Simulation summary

Ge2S3Te, sheet, +0.8% biaxial strain in its plane
functional: PET-OMAD-S (machine-learned potential)
energy relative to the unstrained cell: 1.417 meV/atom
mean in-plane stress, positive in tension: 0.800 N/m

CdSn5O6, freestanding sheet, biaxially strained in plane by +0.8%
functional: r²SCAN
energy relative to the unstrained cell: 0.590 meV/atom
mean in-plane stress, positive in tension: 0.484 N/m